## La2SbSe5 in Pbam
r2SCAN+rVV10 results
Bader partial charge averaged over La sites: 1.84 e
Bader partial charge averaged over Sb sites: 1.11 e
Bader partial charge averaged over Se sites: -0.96 e

## Sc8AsP3Te4 in R-3m
r2SCAN results
Bader partial charge averaged over Sc sites: 1.63 e
Bader partial charge averaged over As sites: -1.85 e
Bader partial charge averaged over P sites: -1.98 e
Bader partial charge averaged over Te sites: -1.30 e

## FeCu6Zn3 in P21/m
r2SCAN results
Bader partial charge averaged over Fe sites: 0.26 e
Bader partial charge averaged over Cu sites: -0.13 e
Bader partial charge averaged over Zn sites: 0.17 e

## PbTe in Cm
r2SCAN+rVV10 results
Bader partial charge averaged over Pb sites: 0.69 e
Bader partial charge averaged over Te sites: -0.69 e

## Ca3Cu2Ni(PO4)4 in P21
r2SCAN+U results
Bader partial charge averaged over Ca sites: 1.68 e
Bader partial charge averaged over Cu sites: 1.29 e
Bader partial charge averaged over Ni sites: 1.39 e
Bader partial charge averaged over P sites: 3.87 e
Bader partial charge averaged over O sites: -1.53 e

## Nb6InSi in Pm-3
r2SCAN results
Bader partial charge averaged over Nb sites: 0.33 e
Bader partial charge averaged over In sites: -0.83 e
Bader partial charge averaged over Si sites: -1.18 e

## Y2Rh4Cu2B in I4/mmm
r2SCAN results
Bader partial charge averaged over Y sites: 1.67 e
Bader partial charge averaged over Rh sites: -0.77 e
Bader partial charge averaged over Cu sites: -0.12 e
Bader partial charge averaged over B sites: -0.03 e

## Y2Pd5Sn2 in P4/mmm
r2SCAN results
Bader partial charge averaged over Y sites: 1.74 e
Bader partial charge averaged over Pd sites: -0.64 e
Bader partial charge averaged over Sn sites: -0.15 e

## Ir4Ge5 in P-4c2
r2SCAN results
Bader partial charge averaged over Ir sites: -0.70 e
Bader partial charge averaged over Ge sites: 0.56 e

## La5MnPb3 in Pbcm
r2SCAN results
Bader partial charge averaged over La sites: 1.15 e
Bader partial charge averaged over Mn sites: -0.59 e
Bader partial charge averaged over Pb sites: -1.71 e

## Rb2MnAlSe4 in Fddd
r2SCAN+rVV10 results
Bader partial charge averaged over Rb sites: 0.83 e
Bader partial charge averaged over Mn sites: 1.06 e
Bader partial charge averaged over Al sites: 2.23 e
Bader partial charge averaged over Se sites: -1.24 e

## Ba8RhAu3 in C222
r2SCAN results
Bader partial charge averaged over Ba sites: 0.84 e
Bader partial charge averaged over Rh sites: -1.90 e
Bader partial charge averaged over Au sites: -1.61 e

## Ti2Pd3Cu4 in C2/m
r2SCAN results
Bader partial charge averaged over Ti sites: 1.51 e
Bader partial charge averaged over Pd sites: -0.75 e
Bader partial charge averaged over Cu sites: -0.19 e

## Ta2V4In3C3 in C2/c
r2SCAN results
Bader partial charge averaged over Ta sites: 1.36 e
Bader partial charge averaged over V sites: 1.17 e
Bader partial charge averaged over In sites: -0.54 e
Bader partial charge averaged over C sites: -1.93 e

## CuAg3Au4 in I4/mmm
r2SCAN results
Bader partial charge averaged over Cu sites: 0.36 e
Bader partial charge averaged over Ag sites: 0.21 e
Bader partial charge averaged over Au sites: -0.25 e

## GaSiF5 in Immm
r2SCAN results
Bader partial charge averaged over Ga sites: 0.96 e
Bader partial charge averaged over Si sites: 3.42 e
Bader partial charge averaged over F sites: -0.88 e

## K3NiO2 in P42/mnm
r2SCAN results
Bader partial charge averaged over K sites: 0.79 e
Bader partial charge averaged over Ni sites: 0.28 e
Bader partial charge averaged over O sites: -1.32 e

## ScNiPtSn in F-43m
r2SCAN results
Bader partial charge averaged over Sc sites: 1.60 e
Bader partial charge averaged over Ni sites: -0.43 e
Bader partial charge averaged over Pt sites: -1.51 e
Bader partial charge averaged over Sn sites: 0.34 e

## Au3AlBi2 in Pm
r2SCAN results
Bader partial charge averaged over Au sites: -0.91 e
Bader partial charge averaged over Al sites: 1.86 e
Bader partial charge averaged over Bi sites: 0.44 e

## Ca3Pd2Au in P4/mmm
r2SCAN results
Bader partial charge averaged over Ca sites: 1.35 e
Bader partial charge averaged over Pd sites: -1.37 e
Bader partial charge averaged over Au sites: -1.31 e

## Li4Fe3Nb2V3O16 in P1
r2SCAN+U results
Bader partial charge averaged over Li sites: 0.90 e
Bader partial charge averaged over Fe sites: 1.88 e
Bader partial charge averaged over Nb sites: 2.87 e
Bader partial charge averaged over V sites: 1.96 e
Bader partial charge averaged over O sites: -1.30 e

## Au3HfTe4 in P-43m
r2SCAN+rVV10 results
Bader partial charge averaged over Au sites: -0.46 e
Bader partial charge averaged over Hf sites: 1.80 e
Bader partial charge averaged over Te sites: -0.11 e

## Tl3AsSeS3 in P63
r2SCAN+rVV10 results
Bader partial charge averaged over Tl sites: 0.57 e
Bader partial charge averaged over As sites: 1.04 e
Bader partial charge averaged over Se sites: -0.52 e
Bader partial charge averaged over S sites: -0.75 e

## Ag6Si2O7 in P21
r2SCAN results
Bader partial charge averaged over Ag sites: 0.61 e
Bader partial charge averaged over Si sites: 3.30 e
Bader partial charge averaged over O sites: -1.47 e

## AsS2 in P-1
r2SCAN+rVV10 results
Bader partial charge averaged over As sites: 0.91 e
Bader partial charge averaged over S sites: -0.46 e

## Hf6PtBi in Pm-3
r2SCAN results
Bader partial charge averaged over Hf sites: 0.68 e
Bader partial charge averaged over Pt sites: -2.59 e
Bader partial charge averaged over Bi sites: -1.48 e

## La6NiGe2 in P-62m
r2SCAN results
Bader partial charge averaged over La sites: 0.91 e
Bader partial charge averaged over Ni sites: -1.68 e
Bader partial charge averaged over Ge sites: -1.87 e

## Hf4Zr3N8 in C2/m
r2SCAN results
Bader partial charge averaged over Hf sites: 2.21 e
Bader partial charge averaged over Zr sites: 2.10 e
Bader partial charge averaged over N sites: -1.89 e

## NbVSnC in P-3m1
r2SCAN results
Bader partial charge averaged over Nb sites: 1.26 e
Bader partial charge averaged over V sites: 1.22 e
Bader partial charge averaged over Sn sites: -0.63 e
Bader partial charge averaged over C sites: -1.86 e

## Y3Mn2C6 in P63/m
r2SCAN results
Bader partial charge averaged over Y sites: 1.82 e
Bader partial charge averaged over Mn sites: 0.65 e
Bader partial charge averaged over C sites: -1.13 e

## SbSe2 in C2/m
r2SCAN+rVV10 results
Bader partial charge averaged over Sb sites: 1.01 e
Bader partial charge averaged over Se sites: -0.51 e

## La2IrBr in R-3m
r2SCAN+rVV10 results
Bader partial charge averaged over La sites: 1.44 e
Bader partial charge averaged over Ir sites: -2.03 e
Bader partial charge averaged over Br sites: -0.85 e